Simulation summary

## the aqueous cleavage of the Si-Si bond of SiH2(OH)-Si(SiH3)3 (a cluster model of silicon) by F⁻, 3 further explicit waters, etchant at 1 mol/L, associative path
LC-ωPBE-D3(BJ)/SMD//B3LYP-D4 results
remark: this method missed its lab check
Gibbs energy of the reactant complex relative to the separated reactants (25 °C): 22.1 kJ/mol
Gibbs energy of the first transition state relative to the separated reactants (Si-F forms, 25 °C): 43.1 kJ/mol
Gibbs energy of the first intermediate relative to the separated reactants (adduct, 25 °C): 36.3 kJ/mol
Gibbs energy of the second transition state relative to the separated reactants (Si-Si breaks, 25 °C): 64.9 kJ/mol
Gibbs energy of the second intermediate relative to the separated reactants (with the bond broken and a new group on the center, 25 °C): 36.5 kJ/mol
Gibbs energy of the third transition state relative to the separated reactants (H transfer, 25 °C): 41.9 kJ/mol

## cubic Y2O3 (space group Ia-3), interstitial N
DD-RSH-CAM results
remark: a lower state may be missing; the guest may have taken a host atom's site; a further charge may be stable; this method missed its lab check
lowest stable charge: -3 e

## hydroxylated α-cristobalite SiO2(101) with 4.9 single silanols per nm², reaction O-Sn(NMe2)3* + H2O + H2O → O-Sn(NMe2)2(OH)* + HNMe2 + H2O (co-reactant's ligand exchange; following O-H* + Sn(NMe2)4 → O-Sn(NMe2)3* + HNMe2; the grafted Sn is bonded to one O of the surface), 1.63 nm² supercell
r2SCAN+rVV10 results
Bader charge of the reacting Sn atom at the transition state: 2.28 e
Bader charge of the reacting N atom at the transition state: -1.19 e

## Si, interstitial B atom, charge-state-specific ground-state geometry
hybrid DFT (HSE06) results
lowest principal value of the elastic dipole (positive if it expands the crystal) (charge +1, Fermi level at the valence band top): -3.8 eV
middle principal value of the elastic dipole (positive if it expands the crystal) (charge +1, Fermi level at the valence band top): -1.1 eV
highest principal value of the elastic dipole (positive if it expands the crystal) (charge +1, Fermi level at the valence band top): -1.1 eV

## Nb, migration of the Cu_Nb–V_Nb pair, path: the lowest for long-range travel
DFT-PBEsol results
remark: this method makes the host too soft in shear; an unconfirmed saddle; this method missed its lab check
migration barrier at a hydrostatic volume change of -1.5%: 0.965 eV
migration barrier at a hydrostatic volume change of +1.5%: 0.894 eV
migration barrier at -2% biaxial strain in the (110) plane in the most favourable orientation: 0.895 eV
migration barrier at +2% biaxial strain in the (110) plane in the most favourable orientation: 0.869 eV
migration barrier at -1% strain under uniaxial stress along [100] in the most favourable orientation: 0.939 eV
migration barrier at +1% strain under uniaxial stress along [100] in the most favourable orientation: 0.935 eV

## atomic Rh adsorbed on the Al/Rh-terminated (211) facet of RhAl (structure type CsCl), bulk-terminated surface
r2SCAN + transition-state theory with r2SCAN vibrations results
remark: this method missed its lab check on pure metals' adatoms; uses lower magnetic states in which it wasn't relaxed; this ideal face wouldn't be stable in equilibrium
log10 of the defect's own diffusion coefficient in cm²/s at 300 °C (along [01-1]): -19.9
log10 of the surface mass-transport diffusivity δD in cm³/s at 100 °C (along [01-1], stoichiometric crystal): -52.9
log10 of the surface mass-transport diffusivity δD in cm³/s at 300 °C (along [01-1], stoichiometric crystal): -37.3
log10 of the surface mass-transport diffusivity δD in cm³/s at 400 °C (along [01-1], stoichiometric crystal): -33.0

## tetragonal (P42/nmc) HfO2 with N on 3.12% of the anion sites and F on 3.12% of the anion sites, stress-free, Hf32O60N2F2 cell
r2SCAN+rVV10 results
remark: this method missed its lab check; the tetragonal cell is distorted, and is tetragonal only on average
mean static permittivity (at fixed strain): 28.2
lowest principal static permittivity (at fixed strain): 19.1
middle principal static permittivity (at fixed strain): 31.2
highest principal static permittivity (at fixed strain): 34.2

## a-In–Ga–Zn–O with cation ratio In:Ga:Zn = 1:3:2, O atom (bonded to 2 Ga and 1 Zn; 3.85 Å from the defect) at interstitial H (charge +1; as a hydroxyl; nearest metals Zn at 2.4 Å, Ga at 2.4 Å, In at 2.7 Å, Zn at 3.1 Å and In at 3.1 Å)
LAK on r2SCAN geometries results
remark: such values missed their lab check; a learned potential made the glass
quadrupole coupling C_Q of ¹⁷O: 5.02 MHz

## In-Zn-O in the amorphous phase (In:Zn at. ratio 1:3), Zn atom (bonded to 4 O at 1.97 to 2.07 Å), defect-free, melt-quenched sample 4
LAK on r2SCAN geometries results
remark: such values missed their lab check; a learned potential made the glass
quadrupole coupling C_Q of ⁶⁷Zn: 13.4 MHz

## IrCl2(ads) → IrCl(ads) + Cl(ads) on the Ir(111) surface
rev-vdW-DF2 results
remark: this method puts whole depositions too far uphill; a bond is so stretched that an adsorbate may be little more than its pieces
reaction energy (each species adsorbed separately): -0.23 eV

## interstitial Mg in a-SiN:H with 20 at.% H, mean over the most stable site of each cell
PBEsol on r2SCAN geometries results
remark: not checked against measurements; the glass is a bond-switching model; the guest binds to a flaw of the glass in some cells; a charge between them is left out, as it didn't stay on the guest
transition level above valence band (+2/0): 1.42 eV

## interstitial N in an W(110)-electroded amorphous SiO2 stack with an areal O excess of 1.8 nm⁻², 1.3 angstrom from the electrode's outer atomic plane at interface no. 1, 8.8×10¹³ per square centimetre
hybrid DFT (HSE06) results
remark: one site in one model; only its sign was checked against measurements
shift of the electron barrier (positive if the effective work function rises): 0.18 eV

## monoclinic Ga2O3, N-for-O substitution, at the O site with 4 Ga neighbors (average distance 2.01 Å), spin moment 1 μB in the 0 charge state and 0 μB in the -1 charge state, with the 0 charge state in a metastable structure
hybrid DFT (HSE06) results
mass-weighted displacement ΔQ between the charge states (0/-1): 3.06 amu^½ Å
largest displacement of an atom between the charge states (0/-1): 0.23 Å

## In-Ga-O in the amorphous phase (In:Ga at. ratio 3:1), O atom (bonded to 1 In and 3 Ga at 1.90 to 2.50 Å), defect-free, melt-quenched sample 2
HSE06 on r2SCAN geometries results
remark: such values missed their lab check; a learned potential made the glass
quadrupole coupling C_Q of ¹⁷O: 4.55 MHz

## gaseous NbF5(C2H4), name: (ethylene)pentafluoroniobium
ωB97M-V//ωB97X-D3(BJ) results
change in the anion's energy on relaxing from the neutral's geometry: -0.90 eV

## amorphous form of InGaZnO4, O atom (neighbours Zn at 2.03 Å (which has 5 O), In at 2.04 Å (4 O), Zn at 2.04 Å (4 O), Zn at 2.15 Å (4 O); 2.38 Å from the defect) at an O vacancy holding one H (charge +1; as H on metal; the missing O was bonded to 1 In, 1 Ga and 1 Zn; nearest metals Ga at 1.8 Å, Zn at 2.1 Å, In at 2.4 Å, Zn at 3.0 Å and Ga at 3.5 Å)
LAK ΔSCF on r2SCAN geometries results
remark: not checked against measurements; a learned potential made the glass; includes a lasting rearrangement of the glass; without the cell's charged background, about 0.2 eV higher per unit of positive charge
core-level O 1s binding-energy shift (relative to its element's mean in the defect-free film): 0.13 eV

## F atom transfer from adsorbed AlClF2 to the Al-terminated Al3Ta(110) surface, leaving AlClF*
harmonic transition-state theory on optB88-vdW//rev-vdW-DF2 results
remark: the same calculation in rev-vdW-DF2 missed its lab check on barriers
log10 of the forward rate constant in s⁻¹ (200 °C): 4.9
log10 of the forward rate constant in s⁻¹ (300 °C): 6.5
log10 of the forward rate constant in s⁻¹ (400 °C): 7.5
log10 of the backward rate constant in s⁻¹ (300 °C, per site at unit coverages): 13.1
log10 of the reaction probability per collision from the gas (300 °C): 0.0

## amorphous Ta2O5 with 4.7 OH/nm², Mo(CO)6 adsorbed, surface cell area 1.27 nm²
transition-state theory on r2SCAN+rVV10 results
remark: not checked against measurements; one patch of a glass that a learned potential made; the slab has a lower form
Arrhenius activation energy of molecular desorption (250 °C): 0.70 eV
log10 of the prefactor of molecular desorption in s⁻¹ (250 °C): 17.2
log10 of the rate constant of molecular desorption in s⁻¹ (150 °C): 8.8
log10 of the rate constant of molecular desorption in s⁻¹ (250 °C): 10.5
log10 of the rate constant of molecular desorption in s⁻¹ (350 °C): 11.5
log10 of the rate constant of molecular desorption in s⁻¹ (450 °C): 12.3

## P42/nmc tetragonal ZrO2 containing 3.12% cerium on the metal sites, zero external stress, random alloy modelled by one Zr31CeO64 SQS
DFT (r2SCAN) results
remark: the same calculation in r2SCAN+rVV10 missed its lab check
energy relative to the polar Pca21 phase: 25.3 meV per formula unit

## capacitor at V = 0 (film: wurtzite GaN (0001), both electrodes: CoSi2 (111) with Si termination), 8 cation planes thick, fluorite-type CoSi2 strained to fit the film, abrupt single-domain model, planes counted from the interface that the polarization points away from
r2SCAN+rVV10 results
remark: not checked against measurements; an electrode reconstructed
out-of-plane polar cation-anion offset in cation plane 7: 0.65 Å
out-of-plane polar cation-anion offset in cation plane 8: 0.69 Å

## GaAs, interstitial Ag atom, chemical potentials referenced to the elemental phases
r2SCAN with HSE06 band edges results
remark: a lower state may be missing; not checked against measurements
formation energy with Fermi level in mid gap: 2.15 eV
most stable charge with Fermi level in mid gap: 1 e

## Sn2CuBa (space group Cmcm), r2SCAN-relaxed structure, c < a < b
HSE06 + Boltzmann transport with a constant mean free path results
remark: the same calculation in r2SCAN missed its lab check; so anisotropic that a polycrystal's value can lie far from the mean
apparent carrier density from the size of the mean Hall coefficient at 295 K: 4.86 ×10²² cm⁻³
Hall mobility at 295 K per nm of mean free path: 0.660 cm²/(V s)

## clean (100) surface of TiN, reaction [CHO2]* + Ru(tmm)(CO)3 → [CHO2]Ru(tmm)(CO)2* + CO (Ru(tmm)(CO)3 = tricarbonyl(trimethylenemethane)ruthenium) at a full inhibitor layer of HCOOH (bound by HCOOH → CHO2* + ½ H2; 5.6 per nm²), 1.78 nm² surface unit cell, gas-phase pressure of 10 Pa
transition-state theory on optB88-vdW//r2SCAN+rVV10 results
remark: not checked against measurements; from a constrained structure, not a true saddle; with estimated vibrations
log10 of the net rate per site in s⁻¹, ignoring competing reactions (150 °C): -20.8
log10 of the net rate per site in s⁻¹, ignoring competing reactions (250 °C): -17.0
log10 of the net rate per site in s⁻¹, ignoring competing reactions (350 °C): -14.3

## TiSi2(001) (Strukturbericht C54, clean surface), surface Ti atom (bonded to 7 Si, and to O of the adsorbate; level with the adsorbate-free surface's top heavy atom; one of 2 alike) beside reacted H2O2 (split into OH (on Ti) and OH (on Si and Ti)), adsorbed at a surface density of 0.64 × 10¹⁴ per cm²
r2SCAN ΔSCF on r2SCAN+rVV10 geometries results
remark: its lab check passed, but had no case like this; the thin slab distorts; the surface is metastable, as it has a lower form; other products may be lower
core-level Ti 2p3/2 binding-energy shift (relative to the substrate's own line): 0.70 eV
initial-state part of the Ti 2p3/2 shift (relative to the substrate's own line): 1.11 eV
final-state (screening) part of the Ti 2p3/2 shift (relative to the substrate's own line): -0.41 eV

## the third transition state in the aqueous cleavage of the Si-O bond of Si(OSiH3)2(OH)-OSiH3 (a cluster model of SiO2) by water, 3 further explicit waters, in pure water, associative path; at this point: H transfer
ωB97M-V/SMD//B3LYP-D4 results
Si-O Wiberg bond order (bond to the leaving group): 0.43
intrinsic atomic orbital charge on the central Si: 1.87 e
intrinsic atomic orbital charge on the leaving O: -0.90 e

## gas-phase dissociation ZnMe(OAc) → ZnMe + OAc
r2SCAN-D4//ωB97X-D3(BJ) results
remark: not checked against measurements
bond dissociation energy at 0 K: 4.19 eV

## aqueous [Fe(NH3)2(H2O)4]³⁺, octahedral, sextet
B3LYP-D4/C-PCM with 12 explicit outer waters results
mean bond length from Fe to ammonia: 2.134 Å
mean bond length from Fe to water: 2.045 Å
number of hydrogen bonds donated to the outer waters: 8
number of hydrogen bonds accepted from the outer waters: 1

## EtCp* + O* → cyclo[C(CHCH3)CHCHCHCH]* + OH* on Ru(0001)
optB88-vdW//rev-vdW-DF2 results
remark: not checked against measurements
reaction energy (each species adsorbed separately): 0.13 eV

## ZrHfO4 (space group Pc), interstitial N atom, polar orthorhombic phase, Hf and Zr in alternate (001) planes, charge -1, on the O site with 2 Zr at 2.04 to 2.16 Å and 1 Hf at 2.13 Å, atom: O with 1 N at 1.48 Å, 3 Zr at 2.22 to 2.77 Å and 2 Hf at 2.36 to 2.87 Å, part of the defect
DFT (r2SCAN) results
Bader charge of O (ground state): -0.93 e

## zinc-blende SiGe (space group F-43m), C on Si's site next to a vacancy of Si, an ordered alloy, charge -1, spin 1/2, about Cs symmetry, nucleus: Si with 4 Ge at 2.40 to 2.41 Å, 2.41 Å from the atom with the most spin, mean of 2 alike
hybrid DFT (HSE06) results
remark: the ground state is unsure; may be spin-contaminated
net spin on the atom (in its Voronoi cell): 0.052 electrons
net s spin on the atom (in its PAW sphere): 0.003 electrons
net p spin on the atom (in its PAW sphere): 0.016 electrons
net d spin on the atom (in its PAW sphere): 0.002 electrons

## In-Zn-O in the amorphous phase (In:Zn at. ratio 1:1), In atom (neighbours O at 2.06, 2.15, 2.18, 2.23 and 2.26 Å; nearest metal Zn at 3.03 Å; 2.23 Å from the defect) at an O vacancy (charge +1; the missing O was bonded to 2 In and 1 Zn; nearest metals In at 2.0 Å, Zn at 2.1 Å, In at 2.2 Å, In at 3.1 Å and In at 3.3 Å)
HSE06 on r2SCAN geometries results
remark: a learned potential made the glass; it may ionize in a larger cell; this form is never the stable one in HSE06
net s spin on the atom (in its PAW sphere): 0.007 electrons
net p spin on the atom (in its PAW sphere): 0.006 electrons
net d spin on the atom (in its PAW sphere): 0.004 electrons

## AlN, Hf-for-Al substitution, net charge +1 per defect, number density 1 x 10^20/cm^3, scattering by free charge carriers excluded
HSE06 (partly with r2SCAN force constants) + T-matrix and Boltzmann transport results
remark: the same calculation in r2SCAN missed its lab check on dopants that give free carriers; the defect's scattering is probably a little low
mean phonon-defect scattering rate (2 THz): 10 ns⁻¹
mean phonon-defect scattering rate (3 THz): 370 ns⁻¹
mean phonon-defect scattering rate (4 THz): 420 ns⁻¹
mean phonon-defect scattering rate (6 THz): 95 ns⁻¹
mean phonon-defect scattering rate (8 THz): 80 ns⁻¹
mean phonon-defect scattering rate (12 THz): 75 ns⁻¹